Computed values

When molybdenum disilicide (I4/mmm) (C11b structure, in tension along [101], other stresses relaxed) is calculated with r²SCAN (remark: past the first instability in r2SCAN), the distance between the Mo-Si neighbours that the load stretches most (at 12.5% tensile strain) is 2.963 Å, the distance between the Mo-Si neighbours that the load stretches most (at 15% tensile strain) is 3.052 Å and the distance between the Mo-Si neighbours that the load stretches most (at 17.5% tensile strain) is 3.143 Å.